Simulation summary

CuUO4 (space group P21/c), at 600 K
functional: r2SCAN
frequency at 50% cumulative lattice thermal conductivity for 100 nm grains: 67 cm-1
frequency at 90% cumulative lattice thermal conductivity for 100 nm grains: 253 cm-1

RuPtBaO6 (space group P312), temp. 300 K
functional: r2SCAN
median group velocity v_g of the heat carriers in the direction of maximum thermal conductivity: 2.0 km s⁻¹
median lifetime of phonons carrying heat along the best-conducting direction: 7.1 ps